indium nitride InN (P6$_{3}$mc, hexagonal), wurtzite-type, stretched along [10$\bar{1}$0] with transverse and shear stresses relaxed to zero by r2SCAN => interatomic distance of the most elongated In-N neighbor pair at 0% strain in tension 2.161 Å, interatomic distance of the most elongated In-N neighbor pair at 1% strain in tension 2.166 Å, interatomic distance of the most elongated In-N neighbor pair at 2.5% strain in tension 2.175 Å, interatomic distance of the most elongated In-N neighbor pair at 5% strain in tension 2.192 Å, interatomic distance of the most elongated In-N neighbor pair at 7.5% strain in tension 2.211 Å, interatomic distance of the most elongated In-N neighbor pair at 10% strain in tension 2.235 Å